DFT results

formula & symmetry & theory & volume-normalised absorption cross-section of a small spherical particle in water over 400–700 nm [μm²/μm³] & volume-normalised absorption cross-section of a small spherical particle in water over 700–1350 nm [μm²/μm³] \\
\hline
CaCo2N2 & I4/mcm & DFT-r2SCAN & 11 & 3.7 \\
Sc4AsS3 & Cmmm & DFT-r2SCAN & 24 & 20 \\
monoclinic Ga3 Nb7 & C2/m, monoclinic & DFT-r2SCAN & 11 & 3.4 \\
monoclinic Cu2 Ga1 Ni2 & C2/m, monoclinic & DFT-r2SCAN & 21 & 5.5 \\